CuSnO2 (P4mm)
functional: PBE+D3(BJ)
formation energy: -0.82 eV per atom

CrPtTe4 (P-3m1)
functional: GGA-PBEsol
lattice constant a: 3.961 Å
lattice constant c: 10.87 Å
density: 8.518 g/cm³
mean distance to the nearest neighbour: 2.684 Å

Ru2Cu5Al5 (R3)
functional: GGA-PBE
density of states within about 0.4 eV of the Fermi level: 0.442 states/eV per atom

AuO2F6 (P-1), -2% uniaxial deformation along [100]
functional: rev-vdW-DF2
energy relative to the unstrained cell: 0.585 meV/atom
uniaxial stress, positive in tension: -0.492 GPa

Na2YS2F (Cmmm)
functional: SevenNet-0 (machine-learned potential)
remark: without LO-TO splitting
highest zone-center phonon frequency: 374 cm⁻¹

CSi7 (Pm)
functional: GGA-PBE
mean distance from the C site to its 4 nearest neighbours: 2.029 Å

TiCu (P-6m2)
functional: BLYP
density of states within about 0.2 eV of the Fermi level: 1.201 states/eV per atom
mean Fermi velocity: 2.663 10⁵ m/s

MnIn2O4 (Fd-3m), +1.5% biaxial strain in the (001) plane, other dimensions held
functional: PBE+U
largest spin moment on one atom: 4.718 μB

TeI2 (P42/mnm), 0.5 GPa
functional: PBE+D3(BJ)
volume: 44.5 Å³ per atom

WMoS6 (P4/mmm)
functional: PET-MAD-S 1.6 (machine-learned potential)
lowest optical phonon at the zone centre (negative if imaginary): -31.39 cm⁻¹

Sr2TiSnO6 (I4/m), -4.5% isotropic strain within the (100) plane
functional: PBE0
calculated smallest direct gap: 5.839 eV

PdIn (Pm-3m)
functional: r²SCAN
bulk modulus: 133 GPa

BaMgGe (F-43m)
functional: GGA-PBEsol
remark: without LO-TO splitting
highest zone-center phonon frequency: 177 cm⁻¹

Ta2O5 (Pmm2)
functional: GGA-PBE
remark: doubtful: it includes the strain energy of another functional's geometry
formation energy: -2.87 eV per atom
experiment: Ta2O5 (β): formation enthalpy -489 kcal/mol (powder, 298.15 K, combustion bomb calorimetry)

SnSSe, 2D sheet, +1.5% in-plane uniaxial strain perpendicular to the shortest lattice vector
functional: HSE06@PBE
remark: doubtful
ionization potential: 6.89 eV

AsSb3Se3Te3 (Cm), 4 GPa
functional: PBE+D3(BJ)
longest distance from As to its first shell of neighbours: 2.681 Å
change in volume: -9.957 %

TaHf5CN5 (P3m1)
functional: r²SCAN
density: 13.82 g/cm³
mean distance to the nearest neighbour: 2.248 Å
lattice constant a: 3.208 Å
lattice constant c: 15.59 Å
mean distance from the Hf site to its 6 nearest neighbours: 2.268 Å

B20 RuGe (P213)
functional: LDA
volume: 13.8 Å³ per atom

CdZn2SSe2 (Cm), -1% uniaxial deformation along [100]
functional: GGA-PBEsol
calculated smallest direct gap: 1.163 eV

Ni6As2P (P-6), +2.25% (0001) biaxial strain, out-of-plane dimension fixed
functional: GGA-PBEsol
density of states within about 0.2 eV of the Fermi level: 0.696 states/eV per atom
energy relative to the unstrained cell: 13.92 meV/atom
mean in-plane stress, positive in tension: 8.188 GPa

TaNbC (P3m1), P3m1 order with 10% unlike pairs
functional: MACE-MPA-0 (machine-learned potential)
energy relative to the P3m1 order with 40% unlike pairs: 2.136 meV/atom

Zr3Si3N8 (R3), +1% uniaxial deformation along [0001]
functional: LAK
hole mass (harmonic mean over directions): 2.055 m_e

InGaSe2, 2D sheet, same cell size and shape as InGaS2
functional: r²SCAN
remark: doubtful
ionization potential: 5.86 eV

HfTi3O8 (C2/m), [100]–[010] shear strain: +2.25%
functional: GGA-PBEsol
mean distance to the nearest neighbour: 1.955 Å
shortest distance from Ti to its first shell of neighbours: 1.930 Å
longest distance from Ti to its first shell of neighbours: 2.013 Å